First-principles data

r2SCAN+rVV10 run on Au1 Cu4 O4 P1 (P-1) (remark: the magnetic order is undecided) finished: largest local moment = 0.42 μB, saturation magnetisation μ_0M_s = 0.00 T, unsigned degree of spin polarisation at EF = 0.00 %, energy change from FM to the most stable non-FM ordering = -2 meV per magnetic atom
r2SCAN run on Co2 Pd13 Ti5 (P4/m) finished: largest local moment = 1.56 μB, saturation magnetisation μ_0M_s = 0.04 T, unsigned degree of spin polarisation at EF = 81 %, energy change from FM to the most stable non-FM ordering = 34 meV per magnetic atom
r2SCAN+U run on Ag2CuO2 (Immm) finished: largest local moment = 0.59 μB, saturation magnetisation μ_0M_s = 0.00 T, unsigned degree of spin polarisation at EF = 0.00 %, energy change from FM to the most stable non-FM ordering = -11 meV per magnetic atom
r2SCAN run on Co1 Ge2 Ni2 (Pmma) (remark: the magnetic order is undecided) finished: largest local moment = 0.27 μB, saturation magnetisation μ_0M_s = 0.00 T, unsigned degree of spin polarisation at EF = 0.00 %, energy change from FM to the most stable non-FM ordering = -2 meV per magnetic atom
r2SCAN+U run on Ag1 Ca1 Co1 F6 (P212121) (remark: the magnetic order is undecided) finished: largest local moment = 3.10 μB, saturation magnetisation μ_0M_s = 0.00 T, energy change from FM to the most stable non-FM ordering = -1 meV per magnetic atom
r2SCAN+rVV10 run on C1 Y1 (C2/m) (remark: the magnetic order is undecided) finished: largest local moment = 0.07 μB, saturation magnetisation μ_0M_s = 0.06 T, unsigned degree of spin polarisation at EF = 25 %
r2SCAN+U+rVV10 run on Co1 In1 O5 Te1 (P21/c) finished: largest local moment = 2.62 μB, saturation magnetisation μ_0M_s = 0.00 T, energy change from FM to the most stable non-FM ordering = -6 meV per magnetic atom
r2SCAN+U run on Cu1 Ge4 O12 Yb2 (P-1) (remark: the magnetic order is undecided) finished: largest local moment = 0.95 μB, saturation magnetisation μ_0M_s = 0.14 T, energy change from FM to the most stable non-FM ordering = -5 meV per magnetic atom
r2SCAN run on Cu1 Fe2 S2 Se2 Tl1 (Ccc2) finished: largest local moment = 3.31 μB, saturation magnetisation μ_0M_s = 0.00 T, energy change from FM to the most stable non-FM ordering = -403 meV per magnetic atom
r2SCAN+U run on Fe1 Lu4 O10 Sb1 (Pm) finished: largest local moment = 3.83 μB, energy change from FM to the most stable non-FM ordering = -116 meV per magnetic atom
r2SCAN run on Co3 Fe2 (R-3m) finished: largest local moment = 2.98 μB, saturation magnetisation μ_0M_s = 2.34 T, unsigned degree of spin polarisation at EF = 48 %, energy change from FM to the most stable non-FM ordering = 194.4 meV per magnetic atom
r2SCAN run on Mn2Pd3 (I4/mmm) finished: largest local moment = 4.08 μB, saturation magnetisation μ_0M_s = 0.00 T, unsigned degree of spin polarisation at EF = 0.00 %, energy change from FM to the most stable non-FM ordering = -151 meV per magnetic atom [experiment: Mn2Pd3 (phase not stated): ordered moment = 4.3 μB (for Mn, neutron diffraction)]
r2SCAN+U+rVV10 run on Br7 Cd1 Li7 Mn6 S7 (P3) finished: largest local moment = 4.30 μB, saturation magnetisation μ_0M_s = 0.00 T, energy change from FM to the most stable non-FM ordering = -59 meV per magnetic atom
r2SCAN+rVV10 run on Se5 Ti2 (R-3m) (remark: the magnetic order is undecided) finished: largest local moment = 0.07 μB, saturation magnetisation μ_0M_s = 0.01 T, unsigned degree of spin polarisation at EF = 1 %, energy change from FM to the most stable non-FM ordering = 0.0 meV per magnetic atom
r2SCAN+rVV10 run on Np1 Pd2 Sb1 (Cm) finished: largest local moment = 3.72 μB, saturation magnetisation μ_0M_s = 0.00 T, unsigned degree of spin polarisation at EF = 0.00 %, energy change from FM to the most stable non-FM ordering = -39.4 meV per magnetic atom
r2SCAN+U run on Hf2 O5 Ti1 (P21/c) finished: largest local moment = 1.12 μB, saturation magnetisation μ_0M_s = 0.00 T
r2SCAN run on Fe7 Ti6 Zn5 (P63/mmc) finished: largest local moment = 2.66 μB, saturation magnetisation μ_0M_s = 0.41 T, unsigned degree of spin polarisation at EF = 8 %
r2SCAN+U run on VAs2O6 (P1) finished: largest local moment = 1.48 μB, saturation magnetisation μ_0M_s = 0.21 T
r2SCAN+U run on Ca1 F7 Ni1 Y1 (P21) finished: largest local moment = 1.75 μB, saturation magnetisation μ_0M_s = 0.00 T, energy change from FM to the most stable non-FM ordering = -15.9 meV per magnetic atom
r2SCAN run on V4Pd21 (I4/m) finished: largest local moment = 1.68 μB, saturation magnetisation μ_0M_s = 0.21 T, unsigned degree of spin polarisation at EF = 49 %, energy change from FM to the most stable non-FM ordering = 20 meV per magnetic atom
r2SCAN run on Cu4ZnO3 (Pmmm) finished: largest local moment = 0.63 μB, saturation magnetisation μ_0M_s = 0.00 T, unsigned degree of spin polarisation at EF = 0.00 %, energy change from FM to the most stable non-FM ordering = -26 meV per magnetic atom
r2SCAN+U run on Co1 Cu2 O5 Sc1 (C2/m) (remark: the magnetic order is undecided) finished: largest local moment = 2.50 μB, saturation magnetisation μ_0M_s = 0.33 T, unsigned degree of spin polarisation at EF = 59 %, energy change from FM to the most stable non-FM ordering = 0.0 meV per magnetic atom
r2SCAN run on Fe6ZnGa2 (Fmmm) finished: largest local moment = 2.68 μB, saturation magnetisation μ_0M_s = 1.57 T, unsigned degree of spin polarisation at EF = 43 %, energy change from FM to the most stable non-FM ordering = 71 meV per magnetic atom
BEEF-vdW run on NbFe6Ga5 (Cmmm) finished: largest local moment = 1.77 μB, saturation magnetisation μ_0M_s = 0.00 T, unsigned degree of spin polarisation at EF = 0.00 %